| Compound | Symmetry | Method | Formation enthalpy [eV/atom] |
|---|---|---|---|
| Al1 B8 Mg2 Ta1 | P6/mmm | r²SCAN+SOC | -0.35 |
| Br2 Fr2 K2 O1 | I4/mmm | GGA-PBEsol | -1.52 |